Computed values

| Formula | Space group | Functional | Result |
|---|---|---|---|
| half-Heusler PtSnTi | F-43m, no. 216 | BEEF-vdW, with its ensemble's spread | formation energy -0.73 eV per atom |
| cubic Fe4P12Pr | Im-3, no. 204 | r2SCAN | elastic constant C33 347 GPa; elastic constant C44 125 GPa; elastic constant C66 125 GPa |